DFT-r2SCAN run on Ag2PtCl6 [Fm-3m], on the lattice of K2PtCl6 finished: calculated smallest direct gap = 1.944 eV
revTPSS run on Mg3Sb2 [P-3m1], at 3 GPa (remark: doubtful: the gap is so narrow that the bands may be crossed or inverted) finished: calculated smallest direct gap = 1.343 eV